Simulation summary

r²SCAN predicts that an O self-interstitial complexed with a Hf substitutional on La in A-La2O3 (charge -1, atom: Hf with 5 O at 1.95 to 2.20 Å, part of the defect) has a Hf Bader charge q (ground state) of 2.51 e.

r2SCAN on r2SCAN+rVV10 geometries gives a surface Hf atom (bonded to 6 O, and to O of the adsorbate; 1.1 Å below the adsorbate-free surface's top heavy atom; one of 3 alike) beside intact adsorbed W(CO)6 on bare monoclinic HfO2(-111) (coverage 0.76 per nm²) a ground-state q_Bader(Hf) of 2.66 e, a final-state partial charge on Hf from Bader analysis, including the charge of the core hole of 2.80 e and an initial-state ΔBE(Hf 4f7/2) range across like atoms (max − min) of 0.18 eV.

r²SCAN gives a Hf atom (bonded to 4 O at 1.94 to 2.16 Å and 1 N at 2.02 Å; 2.0 Å from the defect's centre; 2.9 Å into the monoclinic HfO2(001) from the electrode's outer plane) at an O vacancy (2.0 Å into the monoclinic HfO2(001) from the electrode's outer plane) in a stack of (001)-oriented monoclinic HfO2 between (001)-oriented TaN electrodes (remark: one small model of the interface; the stack has a lower, rebuilt form; atoms move off their sites) a q_Bader(Hf) in the ground state of 2.54 e and a change in the atom's electron count on creating its core hole, for bands within about 1 eV of the Fermi level of 0.46.

r²SCAN gives a H interstitial complexed with a La substitutional on Hf in hafnium zirconium oxide (HfZrO4) [Pc] (polar orthorhombic phase, Hf and Zr in alternate (001) planes, charge -2, atom: Hf with 7 O at 2.10 to 2.30 Å and 1 H at 2.15 Å, 2.2 Å from the defect) a Hf Bader charge q (ground state) of 2.61 e and a change in Hf Bader charge relative to the perfect crystal of -0.05 e.

r²SCAN predicts that Hf on Si's site next to P on Si's site in β-Si3N4 [P63/m] (charge -1, atom: Hf with 5 N at 2.01 to 2.30 Å, part of the defect) has a Hf Bader charge q (ground state) of 2.40 e.

r2SCAN on r2SCAN+rVV10 geometries predicts that a Hf atom (bonded to 4 N, and to 2 O of the surface) of intact adsorbed Hf(NEtMe)4 on O(2×1)/Mo(110) with threefold-hollow adsorption at θ_O = 0.5 (0.55 nm⁻² coverage) (remark: at best metastable, as a reacted form is lower) has a ground-state q_Bader(Hf) of 2.44 e, a final-state partial charge on Hf from Bader analysis, including the charge of the core hole of 2.40 e and a screening electrons gained by the adsorbate with the core hole (Bader count, which overstates charge transfer) of 0.69.